Sc-terminated ScSi(010) with one Si atom 5.4 Å below the surface replaced by Ga, axes c < a < b by rev-vdW-DF2 → vertical position of Ga above the clean surface's outermost atoms -5.34 Å, off-centre displacement of the gallium atom 0.05 Å, nearest-neighbor Ga–Si distance 2.47 Å, nearest-neighbor Ga–Sc distance 2.76 Å, Bader charge of the gallium atom -1.15 e, Δr_max (host atoms) 0.05 Å